DFT results

ScGaTiO5 (P21/c) by r2SCAN+U -> cell volume per atom 11.0 Å^3/atom
TiRu$_{3}$B$_{2}$ (Pmmn) by r²SCAN -> cell volume per atom 11.2 Å^3/atom
Ac$_{4}$Ni$_{4}$Hf$_{3}$Sn$_{4}$F$_{8}$ (P-3m1) by HSE -> cell volume per atom 18.6 Å^3/atom
SnS$_{3}$ (P-3) by r2SCAN+rVV10 -> cell volume per atom 23.6 Å^3/atom
CuMgCrTe3 (Pmmm) by r2SCAN+rVV10 -> cell volume per atom 25.8 Å^3/atom
VCrZn (P4/nmm) by r²SCAN -> cell volume per atom 13.8 Å^3/atom
Cu$_{2}$Mg$_{2}$O$_{3}$ (P4/mmm) by r²SCAN -> cell volume per atom 10.6 Å^3/atom
ScZrN (P3m1) by r²SCAN -> cell volume per atom 15.4 Å^3/atom
YBiHfO$_{5}$ (P2$_{1}$), no spin by r2SCAN+rVV10 -> cell volume per atom 14.0 Å^3/atom
Ti$_{3}$MoN$_{5}$ (Cmcm) by r²SCAN -> cell volume per atom 10.3 Å^3/atom
Mg$_{3}$Sb$_{2}$As$_{4}$ (C2/m) by r2SCAN+rVV10 -> cell volume per atom 24.2 Å^3/atom
Ni$_{2}$MoO$_{5}$ (P-1) by r2SCAN+U -> cell volume per atom 11.1 Å^3/atom
Ag$_{3}$GaSiO$_{5}$ (P-1) by r²SCAN -> cell volume per atom 13.4 Å^3/atom
Ga$_{3}$TiO$_{6}$ (P-1) by r2SCAN+U -> cell volume per atom 10.9 Å^3/atom
GeRu2O5 (C2/c) by r²SCAN -> cell volume per atom 10.4 Å^3/atom
Zn$_{3}$SnO$_{5}$ (Pmn2$_{1}$) by r2SCAN+rVV10 -> cell volume per atom 11.8 Å^3/atom